Q: What does LAK on r²SCAN geometries give for an In atom (bonded to 6 O; 1.90 Å from the defect) at an O vacancy (charge +2; the missing O was bonded to 3 In; nearest metals In at 1.9 Å, In at 2.3 Å, In at 2.3 Å, Ga at 3.0 Å and Ga at 3.5 Å) in a-InGaZnO₄ (cooling rate 3 K/ps) (remark: such values missed their lab check, which had only other elements; a learned potential made the glass)?
A: The C_Q (e²qQ/h) of ¹¹⁵In is 155 MHz.